Formula; Space group; Theory; Shear modulus [GPa]; Young's modulus [GPa]
Mg4TeSe3; P-3m1; r2SCAN+rVV10; 37; 93
InCdAgSe3; Cm; r2SCAN+rVV10; 12; 35